DFT results

DFT-r2SCAN run on ordered SrInAlTe₂.₅Se₁.₅ (P1) finished: low-frequency dielectric constant = 11.0
DFT-PBEsol run on ordered Mg₀.₇₅Hg₀.₂₅S (P4̄3m) finished: low-frequency dielectric constant = 8.8
DFT-PBEsol run on SbNO (Cc), (001) plane strained biaxially by +0.5% finished: low-frequency dielectric constant = 8.0
DFT-PBEsol run on K₂TlInCl₈ (I4̄) finished: low-frequency dielectric constant = 8.3
DFT-r2SCAN run on ScInS₃ (R3c) finished: low-frequency dielectric constant = 20.6
DFT-PBEsol run on H₂CdO₂ (Cm), (001) plane strained biaxially by +3% finished: low-frequency dielectric constant = 8.8
DFT-PBEsol run on ordered Lu₂In₀.₅Ga₀.₅N₃ (P2/m) (remark: doubtful) finished: low-frequency dielectric constant = 63.5
DFT-r2SCAN run on BaMgBiF (P4/nmm), (001) plane strained biaxially by -2% finished: low-frequency dielectric constant = 14.4